DFT results

HSE06 on r2SCAN geometries run on amorphous gallium zinc oxide with an atomic Ga:Zn ratio of 1:1, Ga atom (with a share of the trapped electrons; neighbours O at 1.87, 1.93 and 1.95 Å; nearest metal Ga at 2.49 Å; 1.63 Å from the defect) at an O vacancy (charge 0; the missing O was bonded to 2 Ga and 2 Zn; nearest metals Ga at 1.2 Å, Ga at 1.6 Å, Zn at 2.4 Å, Zn at 2.4 Å and Zn at 3.4 Å) (remark: such values missed their lab check; a learned potential made the glass) finished: ⁷¹Ga quadrupolar coupling constant C_Q = -19.3 MHz, η (EFG) = 0.43
HSE06 on r2SCAN geometries run on amorphous gallium zinc oxide with an atomic Ga:Zn ratio of 5:1, Ga atom (bonded to 4 O at 1.81 to 1.89 Å), melt-quench model no. 4, without defects (remark: such values missed their lab check; a learned potential made the glass) finished: ⁷¹Ga quadrupolar coupling constant C_Q = -19.2 MHz
r2SCAN meta-GGA run on amorphous indium gallium zinc oxide with an atomic ratio of In:Ga:Zn = 1:3:2, Ga atom (bonded to 4 O; 3.00 Å from the defect) at interstitial H (charge -1; as a hydroxyl; nearest metals Ga at 2.4 Å, Zn at 2.4 Å, In at 2.7 Å, Ga at 3.0 Å and Ga at 3.0 Å) (remark: such values missed their lab check; a learned potential made the glass; metals trap two of the electrons, and in HSE06 such forms are almost never as stable as charge +1) finished: ⁷¹Ga quadrupolar coupling constant C_Q = -17.2 MHz, η (EFG) = 0.84
r2SCAN meta-GGA run on amorphous indium gallium oxide with an atomic In:Ga ratio of 1:5, Ga atom (bonded to 5 O at 1.83 to 2.17 Å), melt-quench model no. 7, without defects (remark: such values missed their lab check; a learned potential made the glass) finished: ⁷¹Ga quadrupolar coupling constant C_Q = 20.0 MHz, η (EFG) = 0.75
LAK on r2SCAN geometries run on amorphous indium gallium zinc oxide with an atomic ratio of In:Ga:Zn = 1:4:1, Ga atom (bonded to 4 O; 4.00 Å from the defect) at an O vacancy with one H 2.5 Å away (charge +1; as H on metal; the missing O was bonded to 3 Ga; the metals nearest to the vacant site are Ga at 1.8 Å, Ga at 2.2 Å, Ga at 2.3 Å, Zn at 2.8 Å and Ga at 3.1 Å) (remark: such values missed their lab check; a learned potential made the glass) finished: ⁷¹Ga quadrupolar coupling constant C_Q = 15.8 MHz
LAK on r2SCAN geometries run on amorphous gallium zinc oxide with an atomic Ga:Zn ratio of 2:1, Ga atom (with a share of the trapped electrons; neighbours O at 1.89, 1.94 and 1.99 Å; nearest metal Ga at 2.44 Å; 3.18 Å from the defect) at interstitial H (charge -1; as a hydroxyl; nearest metals Ga at 2.4 Å, Zn at 2.5 Å, Zn at 2.7 Å, Ga at 3.2 Å and Ga at 3.2 Å) (remark: such values missed their lab check; a learned potential made the glass; metals trap two of the electrons) finished: ⁷¹Ga quadrupolar coupling constant C_Q = -28.4 MHz, η (EFG) = 0.80
LAK on r2SCAN geometries run on amorphous In-Ga-Zn oxide (In:Ga:Zn = 1:2:1), Ga atom (bonded to 4 O; 3.97 Å from the defect) at an O vacancy holding one H (charge -1; as H on metal; the missing O was bonded to 1 In and 2 Ga; nearest metals Ga at 1.9 Å, In at 2.0 Å, Ga at 2.5 Å, Zn at 2.7 Å and In at 3.1 Å) (remark: such values missed their lab check; a learned potential made the glass; metals trap two of the electrons, and in HSE06 such forms are almost never as stable as charge +1; includes a lasting rearrangement of the glass; the sign means little, as η is near 1) finished: ⁷¹Ga quadrupolar coupling constant C_Q = -17.8 MHz
LAK on r2SCAN geometries run on amorphous indium gallium oxide with an atomic In:Ga ratio of 1:2, Ga atom (bonded to 4 O; 3.67 Å from the defect) at an O vacancy (charge 0; the missing O was bonded to 1 In and 2 Ga; nearest metals In at 1.6 Å, Ga at 1.7 Å, Ga at 2.4 Å, Ga at 3.2 Å and Ga at 3.7 Å) (remark: such values missed their lab check; a learned potential made the glass) finished: ⁷¹Ga quadrupolar coupling constant C_Q = 14.2 MHz
HSE06 on r2SCAN geometries run on amorphous Ga2O3, Ga atom (bonded to 4 O; 3.64 Å from the defect) at an O vacancy (charge 0; the missing O was bonded to 2 Ga; nearest metals Ga at 1.4 Å, Ga at 1.6 Å, Ga at 2.7 Å, Ga at 3.6 Å and Ga at 3.6 Å) (remark: such values missed their lab check; a learned potential made the glass) finished: ⁷¹Ga quadrupolar coupling constant C_Q = 21.2 MHz